Computed values

## Cl8 Ga2 Li1 Tl1 (R-3)
r²SCAN+rVV10 results
E_hull: 0.0 meV atom⁻¹
cohesive energy per atom: 3.25 eV/atom
ρ: 3.59 g/cm³
spin-orbit-corrected formation energy per atom: -1.524 eV/atom

## RbHf2Br9 (P2/c)
r²SCAN+rVV10 results
C46: 0.3 GPa

## Ir1 Mn1 Si1 Ti1 (F-43m)
DFT-HSE06 results
calculated bandgap energy: 1.29 eV

## K(H2SeO3)(HSeO3) (P21/c)
r²SCAN+rVV10 results
m_dh*: 10 m₀
effective valence band density of states (300 K): 8.2e+20 per cm³
ΔE(VB1–VB2): 0.00 eV

## Pt1 Sr1 Ti1 (P4/nmm)
DFT-r2SCAN results
average Bader charge of Sr: 1.28 e
average Bader charge of Ti: 1.33 e
average Bader charge of Pt: -2.61 e

## Mg3 Ni2 Y1 (C2/m)
DFT-r2SCAN results
unscreened intraband plasma energy: 3.35 eV
minimum Drude plasma frequency over polarization directions: 2.97 eV
lowest-energy plasmon: 11.42 eV
localized surface plasmon resonance quality factor −ε_1/ε_2 at 633 nm: 0.44
solar absorptance of an opaque sample: 34 %
VLT (10 nm film): 30 %

## Y2CoAuC (P4/mmm)
DFT-r2SCAN results
C 2p orbital occupancy per atom: 3.5
normalized first moment of the occupied C 2p projected density of states about E_F: -3.45 eV

## MnAuAl2 (P4/mmm)
DFT-r2SCAN results
electronic density of states at the Fermi level N(E_F): 0.31 per eV per atom